Simulation summary

Y2CI2 [P-3m1] (temperature: 300, bands: hse06, carriers: electrons, doping: 19) was studied in derived from HSE06+D3 and from r²SCAN's bands fitted to HSE06's (with spin-orbit coupling), where its theoretical band gap with SOC equals 0.72 eV.
monoclinic ordered CsTe₀.₅S₁.₅ [P2₁/c, monoclinic] was studied in r²SCAN+rVV10, where its cell volume per atom equals 36 Å³ per atom.